tetragonal ordered AlSb₀.₅As₀.₅ in P4̄m2, P_Al center, chemically ordered alloy / DD-RSH-CAM / distance between P and its nearest neighbor As in the +2 charge state: 2.42 angstrom / off-center displacement of P (charge state +2): 0.02 angstrom / distance between P and its nearest neighbor Sb in the 0 charge state: 2.58 angstrom / off-center displacement of P (charge state 0): 0.09 angstrom